At the LAK level, BaSrFeBiO6 (F-43m) (remark: not the ground state) shows a largest on-site spin moment of 3.197 Bohr magnetons.
According to PET-OMAD-S (machine-learned potential), Sn3Si5C4Ge4 (P3m1) has a softest optical mode frequency at q = 0 (negative if unstable) of 34.16 cm^-1.